Computed values

- Al4PAs3 (Pmm2), +2% biaxial strain in the (001) plane: GFN1-xTB (tight binding) volume 21.9 Å³/atom
- YFe4Co2Sn6 (Immm): GGA-PBE lattice constant a 5.380 Å, lattice constant b 8.824 Å, lattice constant c 9.452 Å